Calculated properties

Crystal; Symmetry; Case; Functional; Remark; Result
Pd5GaAs; P4/mmm; -; r2SCAN+SOC; The undoped crystal's own electrons and holes change the coefficient by 10 μV/K or more up to 10²⁰ per cm³ at 300 K, up to 10²¹ at 600 K and up to 10²¹ at 900 K, and the second set's often at heavier doping and lower temperature too. Those values hang on the overlap, and on giving electrons and holes the same relaxation time. r2SCAN can close a real gap; "Seebeck coefficient Sa of the undoped material at 300 K 2 μV K⁻¹; Seebeck coefficient Sa of the undoped material at 600 K 3 μV K⁻¹; Seebeck coefficient Sa of the undoped material at 900 K 5 μV K⁻¹; intrinsic Seebeck coefficient along the c axis at 300 K 6 μV K⁻¹; intrinsic Seebeck coefficient along the c axis at 600 K 12 μV K⁻¹; intrinsic Seebeck coefficient along the c axis at 900 K 17 μV K⁻¹"
rhombohedral Mn1 O3 S1; R-3, No. 148; temperature: 600 K; r2SCAN+U; -; "phononic part of the thermal conductivity 1.5 W/mK; κL (isotopically pure) 1.5 W/mK; phonon thermal conductivity for a grain size of 100 nm 1.4 W/mK; lattice thermal diffusivity 0.52 mm²/s; CV 2.88 MJ/(m³ K); heat-capacity-weighted anharmonic linewidth (% of frequency) 6.4"
tetragonal Ga1 Ir2 Sb1 Ta2; I-42d, No. 122; -; DFT (r2SCAN); -; "high-frequency dielectric constant 16.9; phonon contribution to the static permittivity 8.05; RI 4.11; birefringence 0.011; normal-incidence reflectivity from ε∞ 0.370; electronic contribution to the polarizability 22.8 Å³ per formula unit"
anti-K2NiF4-type Ca4Sb2O; -; -; r2SCAN+rVV10; -; "one-dimensional rms displacement of Ca atoms at 0 K 0.053 Å; one-dimensional rms displacement of Sb atoms at 0 K 0.039 Å; one-dimensional rms displacement of O atoms at 0 K 0.070 Å"
FeAuO4; I41md; at 300 K; r2SCAN+U; -; "cubic force at classical thermal amplitudes (% of harmonic) 14; percent 4-phonon contribution to τ⁻¹ of heat-carrying phonons 12; 100 × κC/(κP + κC) 2"
monoclinic O5 P1 Sb1; C2/c, No. 15; temperature: 600 K; DFT (r2SCAN); -; "median heat-carrier MFP 9.8 nm; median phonon group velocity (heat-carrying modes) 3.3 km s⁻¹; thermal-conductivity-weighted median phonon lifetime 2.4 ps"
Ti3Si; P42/n; -; DFT (r2SCAN); -; "percent change in lattice parameter a per 1% change in volume 0.32; percent c-axis strain at 1% volumetric strain 0.35"
monoclinic C4H8BNaO4; C2/c, No. 15; -; r2SCAN+rVV10; -; "convex hull distance ΔE_hull 188 meV per atom; crystal binding energy relative to isolated atoms 4.60 eV atom⁻¹; theoretical density 1.65 g/cm3"
monoclinic F1 Mo1 O4 Tb1; P2_1/c, No. 14; temperature: 600 K; DFT (r2SCAN); -; "lattice thermal conductivity κL of an individual 100 nm crystallite along the a axis 1.3 W/mK; single-grain lattice thermal conductivity κl (b axis, 100 nm grain) 1.2 W/mK; lattice thermal conductivity along the c axis within a single 100 nm grain 1.5 W/mK"
pyrochlore Er2Ru2O7; -; -; DFT (r2SCAN); -; ΔEf -2.50 eV atom⁻¹
orthorhombic Sn1 Sr2; Pnma, No. 62; -; DFT (r2SCAN); without LO-TO splitting; top zone-centre optical mode 140 cm^-1
Li4Ca3Si2N6; C2/m; at 600 K; DFT (r2SCAN); -; "frequency at 50% cumulative lattice thermal conductivity 120 cm^-1; frequency at 90% cumulative lattice thermal conductivity 535 cm^-1"
Zr2TiS6; C2/m; -; r2SCAN+rVV10; -; "average frequency weighted by the Zr partial VDOS 154 cm^-1; average frequency weighted by the Ti partial VDOS 182 cm^-1; average frequency weighted by the S partial VDOS 251 cm^-1"
monoclinic Ag2 O2 Pb1; C2/c, No. 15; n-type carriers; r2SCAN+SOC; -; "Seebeck coefficient (1e+18 cm⁻³ doping, 300 K) -424 μV K⁻¹; Seebeck coefficient (1e+19 cm⁻³ doping, 300 K) -232 μV K⁻¹; Seebeck coefficient (1e+20 cm⁻³ doping, 300 K) -80 μV K⁻¹; Seebeck coefficient (1e+21 cm⁻³ doping, 300 K) -32 μV K⁻¹"
γ′-TiCo3; -; -; DFT (r2SCAN); -; "absolute Raman scattering efficiency of the strongest line 0 ×10⁻⁹ per cm per sr; Raman scattering efficiency dS/dΩ summed over all modes 0 ×10⁻⁹ per cm per sr"
orthorhombic As2 F12 Mn1 O4 S2; Fdd2, No. 43; -; r2SCAN+U and HSE06; -; static k value 4.4
orthorhombic As2 Mg1 Sr2; Cmc2_1, No. 36; -; DFT (r2SCAN); signs depend on the cell's orientation; "NLO coefficient d32 -7.01 pm/V; NLO coefficient d33 -4.69 pm/V; NLO coefficient d31 0.09 pm/V"
orthorhombic Ba1 Mg1 S2; Pmmn, No. 59; -; r2SCAN+rVV10; -; cV(298 K) 0.407 kJ/(kg K)
berlinite (AlPO4); P3121; -; DFT (r2SCAN); -; "phonon contribution to the Helmholtz free energy (T = 50 K) 102 meV per atom; phonon contribution to the Helmholtz free energy (T = 100 K) 101 meV per atom; phonon contribution to the Helmholtz free energy (T = 200 K) 94 meV per atom; phonon contribution to the Helmholtz free energy (T = 298 K) 81 meV per atom; phonon contribution to the Helmholtz free energy (T = 600 K) 14 meV per atom; phonon contribution to the Helmholtz free energy (T = 1000 K) -126 meV per atom"
monoclinic B3 Cd5 F1 O9; Cm, No. 8; -; DFT (r2SCAN); -; ωLO,max 1350 cm^-1
LiNbO3-type ZnGeO3; R3c, No. 161; -; DFT (r2SCAN); -; "Psp 52.4 μC/cm2; switching energy barrier ΔE (upper limit) 13.5 meV per atom; polar well depth ΔE per atom (upper bound) 13.5 meV per atom; intrinsic coercive field Ec (upper bound) 6.7 MV/cm; energy difference ΔE (non-polar reference minus polar structure) 13.5 meV per atom"
Al2AsP; P-4m2; at 600 K; DFT (r2SCAN); -; "lattice thermal conductivity κL of an individual 100 nm crystallite along the a axis 14 W/mK; single-grain lattice thermal conductivity κl (b axis, 100 nm grain) 14 W/mK; lattice thermal conductivity along the c axis within a single 100 nm grain 9.7 W/mK"
tetragonal Am1 K1 Se4; P4/nbm, No. 125; temperature: 300 K; r2SCAN+rVV10; -; "phononic part of the thermal conductivity 1.9 W/mK; κL (isotopically pure) 1.9 W/mK; phonon thermal conductivity for a grain size of 100 nm 1.4 W/mK; lattice thermal diffusivity 1.3 mm²/s; CV 1.48 MJ/(m³ K); heat-capacity-weighted anharmonic linewidth (% of frequency) 2.1"
tetragonal As1 Dy1 O1 Ru1; P4/nmm, No. 129; -; DFT (r2SCAN); -; ħω_max 69 meV